At the r²SCAN+rVV10 on rev-vdW-DF2 geometries level, an ordered monolayer of the thiol C12H23F3S (R-SH → RS* + H*, R = 12,12,12-trifluorododecyl, H* on a surface anion) on bare (-111)-oriented monoclinic HfO<sub>2</sub> surface (2.29 molecules/nm², 1 per cell) (remark: this kind of calculation missed its lab check; such changes were mostly too negative) shows a coating-induced vacuum level shift without band bending of -0.40 eV.
According to r²SCAN+rVV10, a surface O atom (bonded to 2 Si, and to Ti of the adsorbate; 0.8 Å below the adsorbate-free surface's top heavy atom) beside intact adsorbed Ti(OMe)4 on amorphous SiO<sub>2</sub> with 4.1 OH groups/nm² (adsorbed at an areal density of 0.69/nm²) (remark: one small patch, and a learned potential made the glass; the surface is metastable, as it has a lower form) has a minimum bond distance r<sub>min</sub>(O–Si) of 1.63 Å, a maximum O–Si bond length of 1.93 Å and a d(O–Ti_ads) of 2.02 Å.
At the DD-RSH-CAM level, Re on Zn's site in ZnTe (F-43m) shows a d<sub>min</sub>(Re–Te), q = +2 of 2.60 Å, a distance of the Re atom from the lattice site, charge +2 of 0.07 Å, a d<sub>min</sub>(Re–Te), q = +1 of 2.57 Å, a distance of the Re atom from the lattice site, charge +1 of 0.06 Å, a d<sub>min</sub>(Re–Te), q = 0 of 2.70 Å and a distance of the Re atom from the lattice site, charge 0 of 0.04 Å.
At the PBE0-D3(BJ) level, gaseous Os(PF3)5 shows a r<sub>min</sub>(Os–P), centre to ligand of 2.221 Å, a d<sub>max</sub>(Os-P), center to ligand of 2.250 Å, a partial charge on the central Os from IAO population analysis of -0.31 e and a q<sub>Bader</sub>(Os), central atom of -0.10 e.
According to DFT-r2SCAN, H in an interstitial position in Os (#194) (ground-state configuration, H adjacent to 6 Os) has a d<sub>min</sub>(H-Os) of 1.96 Å and a distance from H to the nearest ideal Os lattice site of 1.92 Å.
According to ωB97M-V//ωB97X-D3(BJ), the TiCl(NH<sub>2</sub>) + Cl channel of gas-phase TiCl<sub>2</sub>(NH<sub>2</sub>) dissociation (remark: not checked against measurements) has a BDE at 0 K of 4.78 eV.
At the CCSD(T)//PBE0-D3(BJ) level, the gas-phase reaction [LaF3]2 → 2 LaF3 (remark: not checked against measurements) shows an enthalpy change of dissociation at 298 K of 228.3 kJ/mol.
At the HSE06 ΔSCF on r²SCAN geometries level, an In atom (with a share of the trapped electrons; neighbours O at 2.10, 2.14, 2.17 and 2.38 Å; nearest metal In at 2.80 Å; 2.7 Å from the defect) at interstitial H (charge -1; as a hydroxyl; nearest metals Zn at 2.2 Å, Ga at 2.4 Å, Ga at 2.6 Å, In at 2.7 Å and Ga at 3.1 Å) in amorphous InGaZnO4 (remark: not checked against measurements; a learned potential made the glass; the structure isn't a minimum in HSE06; metals trap two of the electrons, and in HSE06 such forms are almost never as stable as charge +1; includes a lasting rearrangement of the glass; without the cell's charged background, about 0.2 eV higher per unit of positive charge) shows an In 3d core-level shift (CLS) from the mean In binding energy in the pristine film of -0.43 eV.
At the ωB97M-V/C-PCM//B3LYP-D4 level, the breaking of the Si-N bond of the SiN_x model cluster Si(NH<sub>2</sub>)<sub>2</sub>(OH)-N(SiH<sub>3</sub>)<sub>2</sub> by the HF/H<sub>3</sub>O⁺ pair in water (extra explicit H2O: 3, etchant: 1 mol/L, preassociated, mechanism: associative) (remark: this method missed its lab check) shows a G<sub>rel</sub> of the reactant complex (RC) at 25 °C, with the infinitely separated reactants set to zero of -18.1 kJ/mol, a G<sub>rel</sub> of the Si–F bond-forming, H-transfer transition state TS1 (25 °C, zero at separated reactants) of -16.2 kJ/mol, a Gibbs free energy of the first intermediate (adduct) relative to the separated reactants at 25 °C of -45.6 kJ/mol, a Gibbs free energy of TS2 (2 H transfers) relative to the separated reactants at 25 °C of -46.1 kJ/mol, a Gibbs free energy change from the separated reactants to the second intermediate, an adduct, at 25 °C of -103.0 kJ/mol and a ΔG‡ for Si-O bond formation via TS3 measured from the separated reactants at 25 °C of -85.2 kJ/mol.
At the PBEsol (partly with r²SCAN force constants) + T-matrix and Boltzmann transport level, vanadium in an interstitial position in diamond cubic Si (#227) (defect charge +2, spin moment 3 μ<sub>B</sub>, phonon-electron scattering not included) (remark: the same calculation in r2SCAN missed its lab check on dopants that give free carriers; leaves out scattering by the defect's spin or reorientation) shows a κ<sub>L</sub> at 300 K with 1 × 10¹⁷ defects/cm³ of 131 W/m-K, a lattice thermal conductivity (LTC) with 1 × 10^18 defects/cm^3 at T = 300 K of 130 W/m-K, a κ<sub>L</sub> at 300 K with 1 × 10¹⁹ defects/cm³ of 122 W/m-K, a 300 K lattice thermal conductivity at a defect density of 1E20 cm-3 of 84.7 W/m-K and a k<sub>L</sub> (300 K, defect conc. 1e21 cm⁻³) of 35.6 W/m-K.
According to ωB97M(2)//PBE0-D3(BJ), the gas-phase reaction Ta(OEt)5 + H2O → Ta(OH)(OEt)4 + EtOH (remark: not checked against measurements; the saddle lies below the separated products; the reactants first form a complex; the barrier from the reactants' complex may be much higher) has a one-step activation enthalpy at 298 K relative to the separated reactants of -16.0 kJ/mol.
According to HSE06-D3(BJ)//r²SCAN+rVV10, a neutral Mg atom on Ga's site in H-covered GaN(0001) with a 2×2 N-adatom reconstruction (in-plane supercell area 1.05 nm²) (remark: r2SCAN+rVV10 missed its lab check; includes a rearrangement of the surface; other bonds change too; the polar slab has an unscreened field) has a segregation energy from the fifth atomic layer to the top atomic layer (a covered site) (negative if favourable) of -0.91 eV.
At the DFT-r2SCAN level, Si<sub>3</sub>N<sub>4</sub> (#176) (β-Si<sub>3</sub>N<sub>4</sub> structure, under hydrostatic tensile stress) (remark: not checked against measurements) shows a theoretical strength in hydrostatic tension at the first true-stress peak of 43.9 GPa, a mean linear engineering strain corresponding to the ideal strength of 13 % and a ratio of theoretical strength to triaxial modulus 3B of 0.057.
At the DD-r²SCAN level, a Cr-for-Zr substitution in monoclinic ZrO<sub>2</sub> (#14) (most stable geometry for each charge state) (remark: the supercell may bias an open shell's anisotropy; not checked against measurements) shows a P<sub>min</sub> (q = 0), lowest principal value of the elastic dipole tensor P<sub>ij</sub> (P > 0 for expansion) of -15.3 eV, a median of the three elastic dipole tensor eigenvalues for the defect with charge 0 (positive when the crystal tends to expand) of -6.0 eV and a maximum eigenvalue of the elastic dipole tensor P<sub>ij</sub> for q = 0 (positive = expansive) of 0.5 eV.
At the B2GP-PLYP-D3(BJ)//ωB97X-D3(BJ) level, gaseous CH2NHMe (name: methylaminomethyl radical) (remark: more diffuse functions might bind the anion more; the ion is at best metastable) shows an adiabatic EA of -0.58 eV.
At the r²SCAN+rVV10 level, the ligand transfer F* + SiHCl(CH3)2 → Cl* + SiHF(CH3)2, which hands Cl to a top Sn atom (originally bonded to 6 F) on SnF<sub>4</sub> (001) surface (1.65 nm² slab cell) shows a ZPE correction to the activation energy from the adsorbed state of -0.01 eV, a zero-point vibrational energy correction to the TS energy, with separated reactants as the zero of energy of 0.03 eV, a ΔZPE_ads (before reaction) of 0.05 eV and a difference in zero-point vibrational energy between the separated products and the separated reactants of 0.00 eV.
According to rev-vdW-DF2, the AlCl/Ir(111) adsorption system has a change in zero-point energy upon adsorption of 0.05 eV, a net charge of the adsorbed species by Bader analysis of 1.27 e, a ΔΦ<sub>ads</sub> at an area of 1.03 nm² per adsorbate of 0.18 eV and a maximum harmonic vibrational wavenumber of the adsorbate of 587 cm-1.
According to ωB97X-D3(BJ), the gas-phase reaction WCl5 + Si(OH)2(OSiH3)2 → W(OSi(OH)(OSiH3)2)Cl4 + HCl (second reactant: a molecular model of a geminal silanol; surface modeled: silica) has a newly formed W–O bond distance in product 1 of 1.79 Å, a W-O Mayer BO (bond formed, product 1) of 1.29, a charge on W in the first product from Hirshfeld population analysis of 0.61 e, a length of the newly formed H–Cl bond in the second product of 1.28 Å and a Mayer bond order (MBO) of the newly formed H–Cl bond in the second product of 0.99.
At the DFT-r2SCAN level, the fcc Ir (bottom) / fcc Al (top) interface on (111) planes (listed bottom to top, strain ≤ 1.9%, close-packed rows parallel) (remark: an idealized interface) shows a Bader charge per area on the lower Ir (positive = electron loss) of -18.8 e/nm² and a Bader charge transfer per unit area, top Al (positive when this Al donates electrons) of 18.8 e/nm².
According to r²SCAN-D4//ωB97X-D3(BJ), the gas-phase ligand exchange In(CH3)3 + SiCl4 → In(CH3)2Cl + SiCl3CH3 (remark: not checked against measurements) has an activation enthalpy at 298 K relative to the separated reactants on the singlet surface of 89.0 kJ/mol.
At the RPBE//rev-vdW-DF2 level, the reaction TaNCl2* + H* → TaNCl* + HCl* on N-terminated ε-TaN(10-11) (remark: only an estimate, as no saddle converged; a reactant or product has no intact minimum) shows a barrier height from the separately adsorbed reactants of 4.09 eV.
At the RPBE on rescaled rev-vdW-DF2 geometries level, Mo in place of one Si atom in the top plane of the Si-terminated Mo3Si(110) surface (remark: the same calculation in rev-vdW-DF2 missed its lab check on pure metals) shows a Mo-for-Si substitution energy vs. solid molybdenum and silicon of 2.61 eV and an energy of the impurity at this site relative to the same kind of site 3.2 Å deep (negative means more stable here) of 0.53 eV.
According to PBEsol ΔSCF on r²SCAN+rVV10 geometries, a C atom (in CH3Al; bonded to 3 H and Al) of reacted AlMe3 (split into CH3Al (on O) and 2 × CH3 (on Al)) on clean α-Al<sub>2</sub>O<sub>3</sub>(0001) surface (adsorbed at an areal density of 0.73/nm²) (remark: not checked against measurements; other products may be lower) has a C 1s photoelectron binding-energy shift ΔE<sub>b</sub>, taking C bonded to 3 H and Al in gaseous (CH3)3Al as zero of -1.26 eV.
According to HSE06 on r²SCAN geometries, a Ga atom (bonded to 4 O; 3.59 Å from the defect) at an O vacancy (charge 0; the missing O was bonded to 1 In, 1 Ga and 1 Zn; nearest metals Ga at 1.4 Å, In at 1.8 Å, Zn at 2.4 Å, Zn at 3.2 Å and Zn at 3.3 Å) in amorphous indium gallium zinc oxide with an atomic ratio of In:Ga:Zn = 1:1:2 (remark: such values missed their lab check; a learned potential made the glass) has a ⁷¹Ga quadrupolar coupling constant C_Q of -19.3 MHz.